DFT results

low-density amorphous InGaZnO$_4$ (5.53 g/cm³), O atom (bonded to 2 In and 1 Ga; 2.78 Å from the defect) at interstitial H (charge -1; as H on metal; nearest metals In at 1.9 Å, In at 2.0 Å, In at 3.6 Å, In at 3.7 Å and In at 3.7 Å) by HSE06 on r2SCAN geometries (remark: such values missed their lab check; a learned potential made the glass; usually not the lowest form at this charge) => electric quadrupole coupling constant C_Q of the O-17 nucleus 5.73 MHz